Calculated properties

Crystal  Space group  Case  Theory  Result
Co3Cu2NiAl6  Pm  -  DFT (PBEsol)  formation energy per atom -0.50 eV/atom
NbW3  Fm-3m  (110) surface, 9.0 Å film  r²SCAN+SOC  E_vac − EF 4.71 eV